Simulation summary

Compound  Symmetry  Case  Functional  Remark  Work function [eV]
Ti5Ru6As  Immm, #71  (001) surface, 12.9 Å film  DFT-HSE06  -  4.65
Y2NiZn  -  (110) slab, about 10 Å thick, with Cu for the outermost Y  DFT-PBEsol  -  4.18
CaRhNiSi2  I-4m2, #119  (100) surface, 7.9 Å film  DFT-r2SCAN  -  4.08
VSn  P6/mmm, #191  (10-10) surface, 12.5 Å film  r2SCAN+SOC  -  4.18
YPt2In  -  (010) slab, about 9 Å thick (on the ordered crystal's own axes), with Ga for the outermost In  DFT-HSE06  -  4.02
Co5Pt4Ni4  I4/m, #87  (110) surface, 13.0 Å film  DFT-PBEsol  -  4.70
InBiO2  P63/mmc, #194  (10-10) surface, 14.5 Å film  DFT-PBEsol  doubtful  4.20
Au5Cu  P-62m, #189  (10-10) surface, 8.5 Å film  WC  -  5.11
MoRu3Al2  P4/mmm  (110) surface, 6.3 Å film  DFT-HSE06  -  4.91
TaPd3  P21/m, #11  (100) surface, 9.5 Å film  HISS  -  4.78
Pt3Zn2  -  (0001) film, about 11 Å thick ({111} on the underlying cubic axes), with Rh for the outermost Pt  SCAN+rVV10  -  5.27
GaGe2Bi  I-42d, #122  (110) surface, 8.5 Å film  DFT-HSE06  -  4.23
Zr4WZn3  P4/mmm, #123  (110) surface, 4.7 Å film  HSEsol  -  4.01
Nb2FePd  P4/mmm, #123  (110) surface, 6.0 Å film  HISS  -  4.11
MoRu2  P63/mmc, #194  (0001) surface, 6.5 Å film  DFT-HSE06  -  4.26
Hf4C2SbAs  P-6m2, #187  (11-20) surface, 6.7 Å film  DFT-HSE06  -  3.80